DFT results

Formula & Space group & Case & Theory & Result \\
\hline
FeV2S4 & C2/m & - & rev-vdW-DF2+SOC & N(E) within ~0.2 eV of E$_F$ 0.715 states/eV per atom; highest spin moment of any atom 0.573 μB; maximum absolute local orbital moment 0.014 μB \\
K2NiF4-type calcium orthogermanate & No. 139 & uniaxial [110] strain of +1% & mBEEF & computed bandgap 3.81 eV \\